First-principles data

1. Sb at the Σ3 (111)[1-10] symmetric tilt grain boundary in fcc Cu, one solute atom per 0.66 nm²: DFT (PBEsol) (remark: the same calculation in r2SCAN missed its lab check) energy change on moving the solute from a substitutional site in bulk Cu to the most stable segregation site 0.00 eV